DFT results

## diamond cubic Si (Fd-3m), Ge on Si's site next to interstitial F, net spin 1 μB at charge 0 and 0 μB at charge -1, in a metastable form at charge -1
DD-r²SCAN + one-dimensional multiphonon theory with HSE06 coupling results
remark: one charge is never the lowest (negative U); it has rearranged away from the named sites; the pair isn't bound at some charges; one charge would lose its carrier to a band; such values missed their lab check badly, and real capture can be far faster
direct non-radiative multiphonon capture cross-section for electrons at room temperature, defect initially in charge state 0: 2.2e-15 cm²

## zinc-blende SiC, Mn substitutional on Si, total magnetic moment 3 μB for q = 0 and 4 μB for q = -1
HISS + one-dimensional multiphonon theory with HSE06 coupling results
remark: the carrier changes its orbital on the way; from an extrapolated curve; such values missed their lab check badly, and real capture can be far faster
direct non-radiative multiphonon capture cross-section for electrons at room temperature, defect initially in charge state 0: 1.9e-17 cm²

## zinc-blende GaAs (F-43m), complex of a Sn substitutional on Ga and a missing As atom, total magnetic moment 0 μB for q = +2 and 1 μB for q = +1
DD-r²SCAN + one-dimensional multiphonon theory with HSE06 coupling results
remark: one charge is never the lowest (negative U); the carrier changes its orbital on the way; from an extrapolated curve; such values missed their lab check badly, and real capture can be far faster
direct non-radiative multiphonon capture cross-section for electrons at room temperature, defect initially in charge state +2: 1.9e-14 cm²

## wurtzite GaN (P6<sub>3</sub>mc), complex of an Al substitutional on Ga and a P substitutional on N, total magnetic moment 1 μB for q = +1 and 0 μB for q = 0
HSE06 + one-dimensional multiphonon theory results
remark: the pair isn't bound at some charges; from an extrapolated curve; near or past the s-wave limit, so it only shows fast capture; such values missed their lab check badly, and real capture can be far faster
hole trapping cross-section at room temperature, direct multiphonon mechanism, trap charge 0 before capture: 4.3e-14 cm²
hole trapping cross-section at 150 K, direct multiphonon mechanism, trap charge 0 before capture: 6.5e-14 cm²
hole trapping cross-section at 450 K, direct multiphonon mechanism, trap charge 0 before capture: 3.3e-14 cm²
direct multiphonon hole capture coefficient at room temperature for the defect in charge state 0: 4.3e-07 cm³/s
E<sub>a</sub> of the hole-capture cross-section σ<sub>p</sub>(T) around 300 K (initial charge state q = 0): -0.02 eV

## α-Al<sub>2</sub>O<sub>3</sub> (R-3c), Mo at an interstitial site, total magnetic moment 1 μB for q = -1 and 0 μB for q = -2
r²SCAN + one-dimensional multiphonon theory with HSE06 coupling results
remark: one charge is never the lowest (negative U); such values missed their lab check badly, and real capture can be far faster
direct non-radiative multiphonon capture cross-section for electrons at room temperature, defect initially in charge state -1: 1.6e-17 cm²

## wurtzite ZnO (P6<sub>3</sub>mc), Ir substitutional on Zn, total magnetic moment 0 μB for q = +3 and 1 μB for q = +2
HISS + one-dimensional multiphonon theory with HSE06 coupling results
remark: the carrier changes its orbital on the way; the repulsion is overstated; such values missed their lab check badly, and real capture can be far faster
hole trapping cross-section at room temperature, direct multiphonon mechanism, trap charge +2 before capture: 4.8e-20 cm²

## ZnGaInO<sub>4</sub> (P2/m), complex of a Hf substitutional on In and an O self-interstitial, ordered cation arrangement, at the In site with 6 O nearest neighbours, mean distance 2.19 Å, net magnetization 1 μB in charge state +2 and 0 μB in charge state +1
HSE06 + one-dimensional multiphonon theory results
remark: such values missed their lab check badly, and real capture can be far faster
hole trapping cross-section at room temperature, direct multiphonon mechanism, trap charge +1 before capture: 8.1e-21 cm²
hole trapping cross-section at 150 K, direct multiphonon mechanism, trap charge +1 before capture: 9.3e-23 cm²
hole trapping cross-section at 450 K, direct multiphonon mechanism, trap charge +1 before capture: 6.5e-20 cm²
direct multiphonon hole capture coefficient at room temperature for the defect in charge state +1: 6.6e-14 cm³/s
E<sub>a</sub> of the hole-capture cross-section σ<sub>p</sub>(T) around 300 K (initial charge state q = +1): 0.15 eV

## beta-Si<sub>3</sub>N<sub>4</sub> (P6<sub>3</sub>/m), complex of O at an interstitial site and O at an interstitial site, total magnetic moment 1 μB for q = -1 and 0 μB for q = -2
r²SCAN + one-dimensional multiphonon theory with HSE06 coupling results
remark: such values missed their lab check badly, and real capture can be far faster
direct non-radiative multiphonon capture cross-section for electrons at room temperature, defect initially in charge state -1: 4.8e-23 cm²